First-principles data

We ran rSCAN on OsZrSr2O6 (P4/mmm) and found that its density of states within about 0.2 eV of the Fermi level is 0.156 states/eV per atom, its spin polarisation near the Fermi level is -73.83 % and its largest spin moment on one atom is 1.478 μB.
We ran r²SCAN+rVV10 on Ni2CoSi6 (P-3m1) (-4.5% biaxial strain in the (0001) plane, other dimensions held) and found that its density of states within about 0.2 eV of the Fermi level is 0.104 states/eV per atom, its energy relative to the unstrained cell is 84.28 meV/atom and its mean in-plane stress, positive in tension is -26.70 GPa.
When AgW3Ta (Cm) is calculated with r²SCAN+rVV10 (remark: doubtful: the average over energy may be far from the value at the Fermi level itself, and can even change the other way), the density of states within about 0.2 eV of the Fermi level is 0.619 states/eV per atom.
When TiZrSi2 (Pmn21) (-0.5% biaxial strain in the (001) plane) is calculated with DFT (LDA), the density of states within about 0.2 eV of the Fermi level is 0.296 states/eV per atom.
When shandite-type In2Co3S2 (+2.25% shear strain between [0001] and [11-20]) is calculated with DFT-PBEsol, the density of states within about 0.2 eV of the Fermi level is 0.717 states/eV per atom, the energy relative to the unstrained cell is 1.209 meV/atom and the shear stress is 1.144 GPa.
When Cd3Al2Ge3C2 (P-6m2) (at 3 GPa) is calculated with DFT (LDA), the density of states within about 0.2 eV of the Fermi level is 0.450 states/eV per atom.
We ran DFT-PBEsol on Mo2Ta (I4/mmm) and found that its density of states within about 0.2 eV of the Fermi level is 0.428 states/eV per atom.
When PbPt6Si2 (P-6) (on the lattice of Pt6GeSi2) is calculated with DFT-PBEsol, the density of states within about 0.2 eV of the Fermi level is 0.172 states/eV per atom.
When Co3Rh3W2 (Amm2) is calculated with AM05, the density of states within about 0.2 eV of the Fermi level is 0.825 states/eV per atom, the spin polarisation near the Fermi level is 1.18 % and the largest spin moment on one atom is 0.306 μB.
When L12 Ru3Nb (Pm-3m) (at 7.5 GPa) is calculated with r²SCAN+rVV10, the density of states within about 0.2 eV of the Fermi level is 1.007 states/eV per atom and the mean Fermi velocity is 5.353 10⁵ m/s.
When NiPd2CoGe4 (Pm) is calculated with r²SCAN+rVV10, the density of states within about 0.2 eV of the Fermi level is 0.299 states/eV per atom.
We ran DFT-PBEsol on ReTiS2Se2 (P-6m2) and found that its density of states within about 0.2 eV of the Fermi level is 0.546 states/eV per atom.